At the DFT (r2SCAN) level, the (0001) surface of Rh5Ge3 (rhodium germanide) in P63/mcm (remark: on (0001), next to Rh) shows an E_ads(dissociated CH4, adjacent fragments, r2SCAN) of 0.40 eV. At the DFT (r2SCAN) level, the (0001) surface of Sc3Ti2Ge3 in P63/mcm (remark: on (0001), next to Sc and Ti) shows an E_ads(dissociated CH4, adjacent fragments, r2SCAN) of -0.72 eV. At the DFT (r2SCAN) level, the (0001) surface of Y3ZrTiSn3 intermetallic in P-6c2 (remark: on (0001), C next to Zr, H to Y and Zr) shows an E_ads(dissociated CH4, adjacent fragments, r2SCAN) of -0.76 eV. At the DFT (r2SCAN) level, the (130) surface of CaY2O4 (calcium yttrium oxide) in Cmcm (remark: on (130), C next to Y, H to O) shows an E_ads(dissociated CH4, adjacent fragments, r2SCAN) of 0.22 eV. According to DFT (r2SCAN), the (01-14) surface of SrO (strontium oxide) in P-3m1 (remark: on (01−14), C next to Sr, H to O) has an E_ads(dissociated CH4, adjacent fragments, r2SCAN) of -0.13 eV. At the DFT (r2SCAN) level, the Ba8SiO6 (001) surface in I4/mmm (remark: on the Ba2O side of (001), C next to Ba, H to O) shows an E_ads(dissociated CH4, adjacent fragments, r2SCAN) of 0.53 eV. At the DFT (r2SCAN) level, the (001) surface of Tm2Rh3Ge5 in C2/c (remark: on (001), nearest to Ge and Rh) shows an E_ads(dissociated CH4, adjacent fragments, r2SCAN) of 0.45 eV. At the DFT (r2SCAN) level, the (0001) surface of Y5Ru3 intermetallic in P63/mcm (remark: on (0001), next to Ru and Y) shows an E_ads(dissociated CH4, adjacent fragments, r2SCAN) of -0.81 eV. At the DFT (r2SCAN) level, the (111) surface of ThCu4Zn intermetallic in F-43m (remark: on the Zn side of (111), C next to Th, H to Cu, Th and Zn) shows an E_ads(dissociated CH4, adjacent fragments, r2SCAN) of 0.49 eV. According to DFT (r2SCAN), the (10-10) surface of LiThCu4 intermetallic in P63mc (remark: on (10−10), C next to Th, H to Cu) has an E_ads(dissociated CH4, adjacent fragments, r2SCAN) of -0.29 eV. According to DFT (r2SCAN), the half-Heusler TaPtGa (210) surface (remark: on (210), nearest to Ta) has an E_ads(dissociated CH4, adjacent fragments, r2SCAN) of -1.28 eV. According to DFT (r2SCAN), the (100) surface of Mo16Ru19Ir18Zn27 intermetallic in Amm2 (remark: on the first side of (100), next to Ru) has an E_ads(dissociated CH4, adjacent fragments, r2SCAN) of 0.32 eV. According to DFT (r2SCAN), the Ru3OsGeSi3 (100) surface in P21 (remark: on (100), nearest to Os) has an E_ads(dissociated CH4, adjacent fragments, r2SCAN) of -0.08 eV. At the DFT (r2SCAN) level, the (001) surface of Na4Mg4CoBi3 intermetallic in C2/m (remark: on (001), C next to Co, H to Co, Mg and Na) shows an E_ads(dissociated CH4, adjacent fragments, r2SCAN) of -0.68 eV. At the DFT (r2SCAN) level, the (210) surface of LaIrIn in Pnma (remark: on (210), next to Ir and La) shows an E_ads(dissociated CH4, adjacent fragments, r2SCAN) of -0.19 eV. According to DFT (r2SCAN), the (010) surface of LuNiIn2 intermetallic in Cmcm (remark: on (010), C next to Lu, H to In and Lu) has an E_ads(dissociated CH4, adjacent fragments, r2SCAN) of 0.44 eV. According to DFT (r2SCAN), the Cu3AsSe2S2 (101) surface in C2 (remark: on (101), C next to Cu, H to Se) has an E_ads(dissociated CH4, adjacent fragments, r2SCAN) of 1.48 eV. At the DFT (r2SCAN) level, the (11-22) surface of ZrPtGa intermetallic in P-62c (remark: on the Pt side of (11−22), nearest to Pt and Zr) shows an E_ads(dissociated CH4, adjacent fragments, r2SCAN) of -0.21 eV. According to DFT (r2SCAN), the (013) surface of RhPtGa intermetallic in Pnma (remark: on (013), nearest to Pt and Rh) has an E_ads(dissociated CH4, adjacent fragments, r2SCAN) of 0.22 eV. According to DFT (r2SCAN), the (001) surface of ScCo2B2 in I4/mmm (remark: on (001), nearest to B and Sc) has an E_ads(dissociated CH4, adjacent fragments, r2SCAN) of -0.55 eV. According to DFT (r2SCAN), the (110) surface of AcCoSi (actinium cobalt silicide) in P213 (remark: on (110), next to Ac and Co) has an E_ads(dissociated CH4, adjacent fragments, r2SCAN) of -0.55 eV. At the DFT (r2SCAN) level, the (110) surface of ScIrTe (scandium iridium telluride) in F-43m (remark: on (110), C next to Ir, H to Ir and Sc) shows an E_ads(dissociated CH4, adjacent fragments, r2SCAN) of -0.36 eV. According to DFT (r2SCAN), the (110) surface of ScZr3Ru4Te4 (scandium zirconium ruthenium telluride) in P-43m (remark: on the ScZrRu2Te2 side of (110), C next to Ru and Zr, H to Ru and Sc) has an E_ads(dissociated CH4, adjacent fragments, r2SCAN) of -0.52 eV. According to DFT (r2SCAN), the c-Zr3N4 (100) surface (remark: on (100), C next to Zr, H to N) has an E_ads(dissociated CH4, adjacent fragments, r2SCAN) of -1.21 eV.